Calculated properties

AlTlSi3O8 in P-1; r2SCAN; electron effective mass for density of states calculations 1.7 m0; effective density of states for electrons at T = 300 K 5.7e+19 cm⁻³; energy difference between the first and second conduction bands 0.66 eV; mh 6.0 m0; m*_DOS,h 7.2 m0; NV (300 K) 4.8e+20 cm⁻³
MgCuLaS3 in P21/m; r2SCAN; r²SCAN energy gap without spin-orbit interaction 1.10 eV
CeCsTe2 in R-3m; r²SCAN+rVV10; Ce–Te nearest-neighbor distance 3.22 Å; Cs–Te nearest-neighbor distance 3.81 Å
RbCr(C2O4)2·2H2O in C2/m; r²SCAN+U; effective mass of holes in the b direction 4.2 m0; effective mass of holes in the [10−1] direction 5.3 m0; hole mass mh at 24 degrees from [101] 26 m0